Within DFT (PBEsol), Pb₂ZrTiO₆ in No. 123 (remark: without LO-TO splitting) is found to have a maximum zone-center phonon frequency (no LO-TO splitting) of 741 cm⁻¹.
Within DFT (PBEsol), L1₂-ordered Pt₃Ag (+0.5% equibiaxial strain in (110)) (remark: without LO-TO splitting) is found to have a maximum zone-center phonon frequency (no LO-TO splitting) of 205 cm⁻¹.